hexagonal Cd₃PdGa₃Sn₂ [P6̄2m] by PET-MAD-S 1.6 (machine-learned potential) (remark: without LO-TO splitting) -> maximum zone-center phonon frequency (no LO-TO splitting) 169 cm^-1
tetragonal B₅N₄P [I4̄m2] by MACE-MPA-0 (machine-learned potential) (remark: doubtful: it relaxed to a cell whose proportions differ from the given one's by over 8%) -> ΔH_f -0.8 eV atom⁻¹
triclinic C₆H₁₆O₄P₂ [P1̄] by rVV10 -> CBM effective mass 1.12 mₑ
nitronium nitrate (dinitrogen pentoxide) by DD-RSH-CAM -> calculated lowest direct bandgap 6.150 eV
rhombohedral Pb₃SeO₆ [R3̄], at the lattice parameters of Ba₃SeO₆ by HSE06 hybrid DFT -> CBM effective mass 0.49 mₑ
hexagonal CaNiPH [P6₃mc] by DFT (PBEsol) -> electronic density of states near the Fermi level (within about 0.2 eV) 0.796 states/eV per atom
simple cubic barium bismuthate by LAK -> electronic density of states near the Fermi level (within about 0.2 eV) 0.155 states/eV per atom
trigonal BaVAsO₆ [P3̄1m] by r2SCAN meta-GGA -> ΔH_f -2.4 eV atom⁻¹
triclinic C₁₈H₁₄O₂Se₂ [P1̄], -0.75% isotropic strain within the (010) plane by HSE06+D3(BJ) (remark: doubtful) -> directionally averaged hole effective mass (harmonic mean) 1.310 mₑ
monoclinic CdMnS₂ [Cm], +1% (100) biaxial strain, out-of-plane dimension fixed by DFT-LDA (remark: doubtful) -> directionally averaged hole effective mass (harmonic mean) 0.909 mₑ
rhombohedral Sc₃Ag₃ReSe₈ [R3̄m] by PET-OMat-S (machine-learned potential) -> ΔH_f -0.8 eV atom⁻¹
tetragonal W₃CoNi₄ [P4/mmm] by PBEsol+DMFT -> largest lasting magnetic moment of any d shell in the paramagnetic regime 1.293 μB, instantaneous d-shell moment (maximum over sites) 1.695 μB, quasiparticle mass enhancement 2.997
monoclinic InPd₄BiSb₂ [Cc] by r2SCAN meta-GGA -> ρ 9.876 g/cm^3, average distance from each atom to its closest neighbor 2.713 Å, unit cell dimension a 8.164 Å, unit-cell edge length b 11.46 Å, lattice parameter c 8.215 Å, cell angle beta (conventional cell) 119.6 degrees
tetragonal SnCd₃Se₄ [I4/mmm] by LDA (VWN) -> electronic density of states near the Fermi level (within about 0.2 eV) 0.183 states/eV per atom
monoclinic Ta₂Ru₂SiGe [Pm] by r²SCAN+rVV10 -> ΔH_f -0.3 eV atom⁻¹
tetragonal NbRu₂Ni [P4/mmm], -1.2% isotropic strain within the (100) plane by DFT (PBEsol) -> volume 13 Å³ per atom
YScO3 [Pnma], +1.5% uniaxial strain along [100] by DD-PBE0 -> calculated lowest direct bandgap 6.557 eV, median optical transition energy 10.52 eV
VMoF6 [R-3] by EV93 -> max. atomic spin moment m_s 2.476 μB
ScTaAu8 [P4/m] by DFT (PBEsol) -> electronic density of states near the Fermi level (within about 0.2 eV) 0.328 states/eV per atom
orthorhombic CaPdAu [Imma], at the lattice parameters of CaPdCu by HSE06 hybrid DFT -> electronic density of states near the Fermi level (within about 0.2 eV) 0.214 states/eV per atom
rhombohedral Ba₂SrLu₄O₉ [R32], P = 15 GPa by DFT (PBEsol) (remark: doubtful) -> CBM effective mass 0.54 mₑ
tetragonal calcium stannate (CaSnO₃) [P4/mbm], at the lattice parameters of CaZrO₃ by HSE06 hybrid DFT -> calculated lowest direct bandgap 3.673 eV, median optical transition energy 10.25 eV
hexagonal U₂Co₃Si [P6₃/mmc], +1.2% isotropic strain within the (0001) plane by BEEF-vdW -> electronic density of states near the Fermi level (within about 0.4 eV) 1.481 states/eV per atom, spin polarization ratio near the Fermi energy 23.13 %, max. atomic spin moment m_s 0.903 μB
rhombohedral lead carbonate (PbCO₃) [R32], at the lattice parameters of BaCO₃ by HSE06 hybrid DFT -> calculated band gap E_g 4.2 eV [experimental value: unstrained PbCO3 (Pnma): band gap = 4.4 eV]
orthorhombic Pt₃Ni₄ [Immm], ferromagnetic by DFT (PBEsol) -> electronic density of states near the Fermi level (within about 0.4 eV) 1.508 states/eV per atom, spin polarization ratio near the Fermi energy -38.47 %, max. atomic spin moment m_s 0.672 μB
orthorhombic TiCu₃Al [Cmcm] by MACE-MPA-0 (machine-learned potential) -> G_VRH 52.31 GPa, Young's modulus (Voigt–Reuss–Hill average) 139.2 GPa, ν (Hill average) 0.331, longitudinal wave velocity of the polycrystalline aggregate 5.593 km s⁻¹, polycrystalline shear wave velocity 2.814 km s⁻¹, Debye temperature derived from elastic moduli 396.1 K
rhombohedral InAlO₃ [R3c] by DFT (PBEsol) (remark: doubtful: two programs disagree under PBEsol) -> birefringence (n_e − n_o) -0.066
orthorhombic La₂Rh₂SiGeN₂ [Imma], P = 2.5 GPa by r2SCAN meta-GGA -> maximum first-shell bond length around silicon 1.761 Å, relative volume variation -1.587 %
tetragonal K₂MnBr₄ [I4/mmm] by r²SCAN+rVV10 (remark: not the ground state) -> ΔH_f -1.8 eV atom⁻¹
orthorhombic Pd₄AgGa [Cmmm] by HSE06 hybrid DFT (remark: without LO-TO splitting) -> maximum zone-center phonon frequency (no LO-TO splitting) 221 cm^-1
D022 TaPd₃ by r2SCAN meta-GGA -> C13 178.0 GPa, C33 333.8 GPa, C44 120.2 GPa, ν (Hill average) 0.323, longitudinal wave velocity of the polycrystalline aggregate 5.089 km s⁻¹, polycrystalline shear wave velocity 2.603 km s⁻¹
hexagonal YPd₂Al [P6₃/mmc] by r²SCAN+D3(BJ) -> volume 18 Å³ per atom